{"formula": "Zr2TiWN4", "sg": "C2/m, monoclinic", "xc": "DFT (PBEsol)", "D(E) averaged from about 0.2 eV below to about 0.2 eV above E_F [states/eV per atom]": 0.343}